Calculated properties

Within r²SCAN+rVV10, a single Ta adatom on Cu(110) under 1.5% of biaxial compression (remark: not checked against measurements; the adatom is metastable, as it's lower once it enters or rearranges the surface; it may sink or react before it hops; the adatom is partly embedded, or the surface buckles under it) is found to have a lowest-barrier direction's hop activation energy of 0.219 eV, an adatom migration barrier for hopping in the second most favorable direction of 2.363 eV and an E<sub>a</sub> for exchange with a surface atom of 0.032 eV.